[r2SCAN] (110)-oriented Nb6OsAl surface [Pm-3, cubic]: vacuum work function = 3.98 eV
[r2SCAN] (103)-oriented Zr6CN2 surface [P4_2/mnm, tetragonal]: vacuum work function = 2.94 eV
[r2SCAN+rVV10] (10-10)-oriented Ti2AlN MAX phase surface: vacuum work function = 4.02 eV
[PBEsol] (001)-oriented ThOs2Ge2 surface [I4/mmm, tetragonal]: vacuum work function = 2.96 eV